DFT results

* SrBiSbO6 (P-31c): r²SCAN formation energy -1.8 eV per atom
* BiS2 (C2/m): r2SCAN+rVV10 formation energy -0.3 eV per atom
* ZrO(SO4) (Pnma): r²SCAN formation energy -2.4 eV per atom
* KPdF3 (Pm-3m): r²SCAN formation energy -2.1 eV per atom